Computed values

Q: What does r2SCAN+rVV10 give for the BaAg₃Zn₂ (21-32) surface in P6/mmm, no. 191?
A: The surface energy per unit area is 0.95 J/m^2.

Q: What does r2SCAN+rVV10 give for the (010) surface of HgZn2Se3 in Cc?
A: The surface energy per unit area is 0.43 J/m^2.